Simulation summary

Formula, Space group, System, observed, Method, Remark, Result
InGaSeTe, -, "neutral missing selenium atom in a sheet, periodic cell with 36 atoms", -, DFT (PBEsol), doubtful, EA 4.65 eV
ordered W0.5Mo0.5S2, "P-6m2, #187", "neutral antisite tungsten on the molybdenum sublattice, 24-atom supercell, referenced to the pure elements", -, PET-MAD-S 1.6+D3(BJ) (machine-learned potential), -, formation energy 0.18 eV
palladium nickel germanide PdNiGe, "P4/nmm, #129", -, -, PET-MAD-S 1.6 (machine-learned potential), -, V/N 13.5 A^3/atom
ordered Mg0.5Zn0.5O, "R-3m, #166", "nitrogen-for-oxygen substitution, biaxially strained by +2.4% in the (0001) plane ({111} in cubic notation), substituted fraction 1/14", -, DFT (PBEsol), -, energy of substitution 5.01 eV
ordered Cd0.5Hg0.5Se, "Pmn2_1, #31", -, -, DFT (PBE), -, cell length a 4.405 Å; b 7.621 Å; unit-cell edge length c 7.207 Å; crystal density 6.464 g/cm3; ⟨d_NN⟩ 2.692 Å; min. internuclear distance 2.687 Å
ordered CdS0.2Te0.8, "Imm2, #44", -, -, DFT-LDA, -, V/N 31.5 A^3/atom
platinum (Pt), "Fm-3m, #225", "(1 1 1) face, 20.6-Å-thick slab", Pt (Fm-3m): mean surface energy 2.28 J/m² (solid at melting point), MEAM (force field), -, surface energy γ 1.71 J/m²
Ti2N2O, "Cmc2_1, #36", "(0 1 0) face, 12.0-Å-thick slab", -, DFT-LDA, -, EA 3.00 eV